Calculated properties

vdW-DF-cx predicts that rocksalt ZrC [Fm$\bar{3}$m] has an isotropic modulus of rigidity of 170 GPa, an effective isotropic Young modulus Y of 410 GPa, a Poisson's ratio (polycrystalline average) of 0.208, a C$_{11}$ of 498 GPa, a C$_{12}$ of 102 GPa and a C$_{13}$ of 102 GPa. Measurements on ZrC (Fm-3m) find a shear modulus of 170 GPa (cubic, polycrystal, 293 K), a Young's modulus of 400 GPa (ceramic, typical value), a Poisson's ratio of 0.196 (cubic, polycrystal, 293 K), a C11 of 472 GPa (single crystal, 298 K, carbon-deficient, ZrC0.89 to ZrC0.94) and a C12 of 98.7 GPa (single crystal, 298 K, carbon-deficient, ZrC0.89 to ZrC0.94).